With HSE06-D3(BJ)//r2SCAN+rVV10, we obtain for the reaction GaCH3(g) → GaCH3* (adsorption of a growth species) on InSb(110) surface without adsorbates (surface cell area 1.80 nm²) (remark: not checked against measurements) an adsorption energy E_ads (negative if bound) of -1.58 eV.